DFT results

Task: estimate the r²SCAN+D3(BJ) result for HgAu2GeTe4 (I-42m).
Answer: DOS near E_F (about ±0.2 eV) 0.111 states/eV per atom

Task: estimate the r2SCAN meta-GGA result for CuTa2CS2 (P3m1).
Answer: DOS near E_F (about ±0.2 eV) 0.200 states/eV per atom, direction-averaged Drude plasma frequency 4.062 eV, ab-plane unscreened plasma frequency 4.860 eV, ħω_p,c 1.499 eV, bulk resistivity × MFP, directional mean 20.85 10⁻¹⁶ Ω m² and ρ_0λ within the basal plane 14.71 10⁻¹⁶ Ω m²